Calculated properties

compound; space group; case; method; remark; result; experimental value
W₂MoS₃Se₃; Cm; -; SevenNet-0+D3(BJ) (machine-learned potential); -; min. optical phonon freq. at Γ (imag. as negative) 60.65 cm⁻¹; -
CdI2-type SnSe₂; -; 2D sheet, 3L; HSE06@PBE; -; ionization energy 6.34 eV; -
ordered WS₁.₅Se₀.₅; Pmn2₁; As substitutional on Se, substitution level 1/4; GFN1-xTB (tight binding); -; "computed largest gap near E_F 0.867 eV; computed gap between the highest occupied and lowest unoccupied levels 0.000 eV"; -
BaEuSi₄; P-3m1; neutral interstitial C atom, 24-atom supercell; GGA-PBE; -; maximum host-atom displacement Δr_max 0.697 Å; -
ordered Ta₀.₅Nb₀.₅N; P-6m2; -; SevenNet-l3i5 (machine-learned potential); -; "polycrystalline shear modulus in the Voigt-Reuss-Hill approximation 190.5 GPa; modulus of elasticity (Hill average) 480.4 GPa; C11 554.8 GPa; C12 244.4 GPa; C13 151.7 GPa; C33 830.1 GPa"; -
fcc Pd; -; substitutional Ag, substitution level 1/27; MACE-MPA-0 (machine-learned potential); -; ΔE_sub -0.02 eV; -
Zr2TiN3; P-3m1; (10-10) surface, 8.2 Å film; GGA-PBEsol; -; "mean nearest-neighbour (NN) spacing 2.081 Å; geometric slab thickness excluding atomic radii 6.986 Å; closest atom–atom distance 1.919 Å"; -
pyrite PdSe₂; -; Pt substitutional on Pd, substitution level 1/8; GGA-PBEsol; -; ΔE_sub 0.17 eV; -
Ti2MnBe; Fm-3m; -; GGA-PBE; -; "a-axis length 5.933 Å; calculated density 5.079 g/cc; mean nearest-neighbour (NN) spacing 2.569 Å; average distance from Be to its 8 nearest neighbors 2.569 Å"; -
MgBe₃O₄(010) surface; Cm; d_slab = 4.3 Å; PW91; -; electron affinity χ 2.19 eV; -
T′-phase La₂CuO₄(100) surface; -; d_slab = 10.0 Å; GGA-PBE; -; "mean nearest-neighbour (NN) spacing 2.161 Å; geometric slab thickness excluding atomic radii 8.190 Å; closest atom–atom distance 1.879 Å"; -
MgO; Fm-3m; (001) surface, 8.5 Å film; r2SCAN+rVV10; doubtful: it includes the strain energy of another functional's geometry; γ_surf 1.33 J m⁻²; surface energy 1.2 J/m² (rock-salt, (001) face)
KCl; -; (110)-oriented film, ~11 Å thick, outermost K replaced by Na; PBE0@PBE; -; ionization energy 7.77 eV; -
TaSe₂; -; 2D sheet; r²SCAN; -; computed gap between the highest occupied and lowest unoccupied levels 0.000 eV; -
GeSiO4; I-4; Al substituting for Ge, 1 in 5; PBE+D3; -; "M_tot per cell 1 μ_B; largest single-site spin moment (m_max) 0.107 μ_B"; -
Sn₃Ge₂SiN₈; Imm2; Al substitutional on Ge, substitution level 1/4; GGA-PBEsol; doubtful: it includes the strain energy of another functional's geometry; ΔE_sub -1.53 eV; -